DFT results

compound  symmetry  case  method  remark  displacement d_max of the most displaced host atom [Å]
Sr2SnS3Se  Ama2  neutral S vacancy (3-fold site), 28-atom cell  HSE06  -  0.478
Y3Pd2  #127  neutral native Y interstitial, 30-atom cell  r2SCAN  doubtful: a label or description may not fit the structure that was computed  2.569
Ce3CoAlS7  #173  neutral F interstitial, 24-atom cell  PBEsol  -  0.315
Au6CuInSn8  #164  neutral native Cu interstitial, 48-atom cell  r2SCAN  -  0.266
YHBrI  #160  neutral native Y interstitial, 28-atom cell  r2SCAN+D3(BJ)  -  0.639
Ru6Pt  #12  neutral H interstitial, 35-atom cell  r2SCAN  -  0.053
CdHg2S3  #119  neutral native S interstitial, 30-atom cell  r2SCAN  -  1.058
HfIrGe  #62  neutral native Ir interstitial, 24-atom cell  r2SCAN  -  0.842
Ga2Al2NP3  P3m1  neutral P-on-Ga antisite (next to 1 N), 32-atom cell  r2SCAN  -  0.270
MgZn2S3  #119  neutral native S interstitial, 30-atom cell  r2SCAN  -  1.079
LaY2ScIn4  R-3m  neutral In-on-Y antisite, 32-atom cell  r2SCAN  -  0.477
KLaTi2O6  #123  neutral Li interstitial, 40-atom cell  r2SCAN  -  0.349
Ni3Ga7  #229  neutral native Ni interstitial, 40-atom cell  r2SCAN  -  0.111
CsCaN3O6  #146  neutral Xe interstitial, 44-atom cell  r2SCAN  -  2.426
CaLa4Te5  #87  neutral N interstitial, 30-atom cell  r2SCAN  -  0.410
Ba3Ga2  #127  neutral H interstitial, 40-atom cell  r2SCAN  -  0.160
NaRhS2  #166  neutral O interstitial, 28-atom cell  r2SCAN  -  0.275
Sr8AuAs5  #82  neutral native As interstitial, 28-atom cell  r2SCAN  -  2.025
ZrTaMo14  #65  neutral He interstitial, 32-atom cell  r2SCAN  -  0.141
Ca2Cu3ZnGe4  P-4m2  neutral B interstitial, 30-atom cell  r2SCAN  -  0.584
Y2Ni2O7  #227  neutral native O interstitial, 44-atom cell  r2SCAN  -  0.657
MgPbSe2  #2  neutral F interstitial, 32-atom cell  r2SCAN  -  1.234
Ta2W2S3Se5  #6  neutral native Se interstitial, 24-atom cell  r2SCAN+D3(BJ)  doubtful: the cells may differ in a second way, such as a distortion that only some of them made, so their differences needn't come from the stated change  2.148
Si7Ge3Sn4  #1  neutral Si-site vacancy (site 7 of 7), 28-atom cell  r2SCAN  -  2.322
UV2O6  #162  neutral Kr interstitial, 27-atom cell  PBEsol  -  2.130
FrIBrCl  #160  neutral native Cl interstitial, 32-atom cell  HSE06  -  1.047
Hf5S6Se2Te2  #8  neutral native Hf interstitial, 30-atom cell  r2SCAN+D3(BJ)  -  0.204
ZrTi2O6  C2  neutral Zr interstitial, 36-atom cell  PBEsol  -  1.075
Hf2Ta3Mo3C8  P1  neutral Mo vacancy (site 1 of 3), 32-atom cell  r2SCAN  doubtful: the cells may differ in a second way, such as a distortion that only some of them made, so their differences needn't come from the stated change  0.185
NbAu2Ag  Cm  neutral Au interstitial, 36-atom cell  r2SCAN  -  2.057
SrPbTi2O6  C2/m  neutral O vacancy (site 1 of 6), 40-atom cell  HSE06  -  0.201
Mg14CrGa  #187  neutral H interstitial, 32-atom cell  PBEsol  -  0.045